Calculated properties

Formula & Case & Method & Remark & Quadrupole coupling C_Q of ¹⁷O [MHz] \\
\hline
low-density non-crystalline InGaZnO$_4$ (mass density 5.53 g/cm³) & O atom (bonded to 2 Ga and 1 Zn; 2.95 Å from the defect) at an O vacancy holding two H (charge 0; as two H on metals; the missing O was bonded to 1 In and 2 Ga; nearest metals Ga at 1.6 Å, In at 2.2 Å, Ga at 2.5 Å, Zn at 2.9 Å and Ga at 3.6 Å) & LAK on r²SCAN geometries & such values missed their lab check; a learned potential made the glass & 4.99 \\